Compound & Symmetry & Method & Occupation n_3d per Sc atom & Band center ε_3d − EF of occupied Sc states [eV] & Occupation n_4d per Pd atom & Band center ε_4d − EF of occupied Pd states [eV] & Occupation n_4s per Ga atom & Band center ε_4s − EF of occupied Ga states [eV] \\
\hline
ScPd6Ga & Cmmm, No. 65 & DFT (r2SCAN) & 1.7 & -2.60 & 9.3 & -2.72 & 1.3 & -6.25 \\